Simulation summary

| Formula | Space group | System | Theory | Remark | Result |
|---|---|---|---|---|---|
| bimolecular gas-phase abstraction step SiH3 + ReCl5 → SiH3Cl + ReCl4 | - | - | PW6B95-D3(BJ)//ωB97X-D3(BJ) | the same calculation in ωB97M-V missed its lab check on transition metals' reaction enthalpies; strong spin-orbit coupling is left out | enthalpy change from reactants to products at 298 K -188.4 kJ/mol |
| pair of neutral C and Se atoms in vacuum | - | lowest-lying state found, measured from the free-atom dissociation limit | scalar-relativistic PBE0 | not checked against measurements | interaction energy at a separation of 0.9 Å 56.46 eV; interaction energy at a separation of 1 Å 31.61 eV; interaction energy at a separation of 1.1 Å 15.69 eV; interaction energy at a separation of 1.2 Å 5.800 eV; interaction energy at a separation of 1.3 Å -0.123 eV; interaction energy at a separation of 1.4 Å -3.491 eV |
| CH3OH/NiSi2(111) (Si-terminated) | - | - | r2SCAN+rVV10//rev-vdW-DF2 | the same calculation in rev-vdW-DF2 missed its lab check on binding energies | adsorption free energy in the harmonic approximation at 200 °C and 10 Pa 0.58 eV; adsorption free energy in the harmonic approximation at 300 °C and 10 Pa 0.82 eV; adsorption free energy in the harmonic approximation at 400 °C and 10 Pa 1.04 eV |
| an O vacancy near the interface of Si4O5N2 on Si(001) | - | 0.3 Å into the amorphous Si4O5N2 from interface 1, total charge 0, reaction: Si-Si + H2O → Si-OH + H-Si | r2SCAN+rVV10 | one path at one site in one model; an end point may not be fully relaxed; more than one step, with one saddle converged; the path dips below its end; not checked against measurements | back-reaction barrier, Eb,rev 0.81 eV |
| gas-phase reaction AlMe(NH2)2 → Al(NH2)2 + Me | - | - | PBE0-D3(BJ) | not checked against measurements | enthalpy of bond dissociation at 298 K 342.1 kJ/mol; entropy of reaction at 298 K and 1 bar 153 J/(mol K) |
| silicon-I | - | substitutional tin complexed with a hydrogen interstitial, spin magnetic moments of 1 and 0 μB in charge states 0 and -1, respectively | DFT (r2SCAN) | one charge is never the lowest (negative U); such values missed their lab check | reorganisation energy λ for q = 0, starting at the q = -1 equilibrium geometry 0.08 eV; SHR in charge state 0, from the geometry of charge state -1 4.5; ħΩ (charge 0, 0/-1 configuration coordinate) 19 meV; reorganisation energy λ for q = -1, starting at the q = 0 equilibrium geometry 0.09 eV; SHR in charge state -1, from the geometry of charge state 0 4.6; ħΩ (charge -1, 0/-1 configuration coordinate) 19 meV |
| amorphous InGaZnO4 | - | In atom (bonded to 4 O; to 5 O without the defect; 2.44 Å from the defect) at an O vacancy holding one H (charge +1; as H on metal; the missing O was bonded to 3 In and 1 Zn; nearest metals Zn at 1.9 Å, In at 2.0 Å, In at 2.4 Å, In at 2.4 Å and Ga at 3.5 Å) | DFT (r2SCAN) | not checked against measurements; a learned potential made the glass; without the cell's charged background, about 0.2 eV higher per unit of positive charge; with the core hole its sign may differ | In 1s BE shift (initial state only) vs. mean In BE of the defect-free film 0.88 eV; initial-state contribution to the In 1s binding energy shift, referenced to the same atom with no defect present 0.45 eV |
| CO adsorbed on the clean Ta(110) surface | - | molecular adsorbate, areal density 0.81 nm⁻² | rev-vdW-DF2 | the same calculation in r2SCAN+rVV10 missed its lab check | E_ads (negative for stable adsorption) -2.90 eV |
| the gas-phase dissociative electron attachment e⁻ + AlHCl → AlH + Cl⁻ | - | - | PBE0-D3(BJ)//ωB97X-D3(BJ) | not checked against measurements | thermodynamic threshold energy at 0 K 0.25 eV |
| initially bare α-quartz SiO2(0001), closed by siloxane bridges, after replacing 4.9 O per nm² by 2 F each | - | 1.44 nm² cell | HSE06//r2SCAN+rVV10 | a rebuilt layer, which a real surface needn't reach | vacuum level shift relative to the unmodified surface, referenced to the electrostatic potential deep in the slab 0.60 eV |
| AlH3Br* → AlH3* + Br* step on the Al-terminated γ-TiAl(110) slab | - | - | r2SCAN+rVV10//rev-vdW-DF2 | this method puts whole depositions too far uphill; a bond is so stretched that an adsorbate may be little more than its pieces; the slab's lower magnetic state isn't used | ΔrE for separately adsorbed species 0.63 eV |
| gaseous HiPr-amd | - | HiPr-amd: N,N'-diisopropylacetamidine | PBE0-D3(BJ) | - | r_min(C–H) 1.090 Å; r_max(C–H) 1.10 Å; shortest C-C distance 1.510 Å; largest C-C bond distance 1.52 Å; r_min(C–N) 1.270 Å; r_max(C–N) 1.45 Å |
| tantalum disilicide | P6222, No. 180 | substitutional Si on the Ta sublattice paired with a single Ta vacancy | RPBE + transition-state theory with r2SCAN vibrations | the same calculation in r2SCAN missed its lab check on diffusion in compounds; a lower path may exist | log10(D_defect,c / cm² s⁻¹) at 300 °C -38.0 |
| N in place of one Ti atom 0.2 Å below the Si/Ti-terminated Ti5Si3(0001) surface | - | N relaxes off the site | rev-vdW-DF2 | this method missed its lab check on pure metals | ΔE_sub (N from NH3(g) − 3/2 H2(g), Ti to Ti(s)) -1.06 eV; energy of segregation from the corresponding site 5.1 Å deep to this site (negative if favorable) -1.72 eV |
| Ge-Si bond-breaking step in wet etching of SiGe (modeled by the GeH2(SiH3)-SiH3 cluster) by liquid water | - | 3 additional explicit water molecules, pure water, direct pathway without an adduct | r2SCAN-D4/SMD//B3LYP-D4 | this method missed its lab check; in ωB97M-V/SMD it lies below a neighboring minimum, so is no barrier from that side | relative Gibbs energy of TS2 (2 H transfers, 25 °C, separated reactants = 0) 170.3 kJ/mol |
| amorphous MoO3 with 4.1 OH per nm² (a model of molybdenum's native oxide) | - | reaction MoOF4 → MoOF3* + F*, 1.46 nm² cell | optB88-vdW//r2SCAN+rVV10 | not checked against measurements; one patch of a glass that a learned potential made | reaction energy to the adsorbed products, relative to the separated reactants -0.75 eV |